SrAcFeO4 (space group I4mm, No. 107), Co replacing Fe, 1-in-5 replacement by PBEsol => substitutional energy 0.62 eV
bcc gold by HSE06 => DOS near EF (about ±0.4 eV) 0.236 states/eV per atom
MgTi5Ni6 (space group C2/m), Nb substituting for Ti (site 2 of 3), 1 in 10 by r²SCAN+rVV10 => substitutional energy 0.66 eV
YbZnSn, slab model of the (11-20) surface, about 9 Å thick, with indium in place of the outermost tin by PBEsol => work function φ 3.97 eV